Simulation summary

* ScAgSn2 (space group P4/mmm), compare: mixture: RPBE against the same mixture relaxed again RPBE energy relative to the mixture of competing phases 14 meV atom⁻¹
* Mg4Ni (space group I4/m, #87), compare: mixture: RPBE against the same mixture relaxed again RPBE energy relative to the mixture of competing phases 26 meV atom⁻¹